Q: What does r2SCAN give for the hafnium tungsten carbide HfW4C5 [R-3m]?
A: The shear modulus is 244 GPa and the Young's modulus is 600 GPa.